Crystal; Space group; System; Theory; Remark; Electron work function [eV]
Ru6TaTi5; #71; (001) face, 19.5 Å thin film; DFT-r2SCAN; -; 4.51
ScPtIn2; Cmcm; (001) surface, 3.8 Å film; DFT-PBEsol; -; 4.00
Al2As2GaP; #71; (001) face, 17.0 Å thin film; DFT-PBEsol; -; 4.68
Ag2S3Sb; #44; (010) face, 11.8 Å thin film; DFT (LDA); doubtful; 5.61
Mg2Pd; I4/mcm; (100) surface, 9.5 Å film; DFT-PBEsol; -; 3.37
Ti5Ir6Zn; Immm; (001) surface, 18.5 Å film; DFT-PBEsol; -; 4.63
Sc4SiPS2; -; (100) film, about 10 Å thick; WC; -; 3.76
Ag5Mg4Zr; #123; (110) face, 9.0 Å thin film; DFT-HSE06; -; 3.95